Q: What does transition-state theory on r²SCAN+rVV10 give for the reaction N-H* + GaMe3 → N-GaMe2* + CH4 (first ligand exchange) on α-cristobalite SiO2(101) with 4.9 NH2 per nm² (1.63 nm² cell) (remark: this method missed its lab check on barriers; the surface is metastable, as it has a lower form)?
A: The log10 of the reaction rate per free site (s⁻¹) from the gas phase at 1 Torr and 200 °C is -2.0, the log10 of the reaction rate per free site (s⁻¹) from the gas phase at 1 Torr and 300 °C is -1.6, the log10 of the reaction rate per free site (s⁻¹) from the gas phase at 1 Torr and 400 °C is -1.3, the base-10 logarithm of the forward reaction rate constant (s⁻¹) from the adsorbed complex at 100 °C is -4.2, the base-10 logarithm of the forward reaction rate constant (s⁻¹) from the adsorbed complex at 200 °C is -0.6 and the base-10 logarithm of the forward reaction rate constant (s⁻¹) from the adsorbed complex at 300 °C is 1.7.